Simulation summary

Zr6RuCl15 (space group Im-3m, No. 229) was studied in r²SCAN+rVV10, where its formation energy per atom equals -2.00 eV atom⁻¹.

AuH3SBr3 (space group Pc, No. 7) was studied in r²SCAN+rVV10, where its formation energy per atom equals -0.23 eV atom⁻¹.